First-principles data

MnCrAs(001) surface (P4/nmm), outermost layer Mn, subsurface As by r2SCAN -> displacement of surface manganese atoms away from the middle of the slab -0.17 angstrom
Pd5Sc4Ca(001) surface (P4/mmm), outermost layer half a layer of Ca, subsurface Pd by r2SCAN -> displacement of surface calcium atoms away from the middle of the slab -0.28 angstrom